Calculated properties

dielectric-dependent r²SCAN hybrid on r²SCAN geometries run on hexagonal SiC (No. 186), Sc substituting for Si at the Si core of an intrinsic (vacancy-type) Frank partial, 4H polytype, b = 1/4[0001], line direction ⟨11-20⟩, fault plane (0001), lowest-energy core found, one defect every 12.3 Å along the line (remark: the same calculation in r2SCAN missed its lab check in Si; the clean core has a lower form, which was corrected for) finished: binding energy to the dislocation (positive if they attract, Fermi level at mid-gap, charge 0 at the core and -1 in the bulk) = 2.37 eV
r2SCAN run on cubic GaAs (No. 216), P_As at the Ga core of the 30° Shockley partial dislocation, Burgers vector 1/6⟨112⟩, line along ⟨110⟩, glide plane (111), core structure: glide set, with its core atoms paired along the line, one defect per 16.0 Å of line (remark: this method missed its lab check in Si) finished: binding energy to the dislocation (positive if they attract, charge 0) = 0.07 eV
dielectric-dependent r²SCAN hybrid on r²SCAN geometries run on cubic Si (No. 227), Sb_Si at the vacancy-type Frank partial, Burgers vector 1/3⟨111⟩, line along ⟨110⟩, fault plane (111), core structure: 5/7 ring, with every atom fourfold, one defect per 15.4 Å of line (remark: the same calculation in r2SCAN missed its lab check) finished: binding energy to the dislocation (positive if they attract, charge +1) = 0.48 eV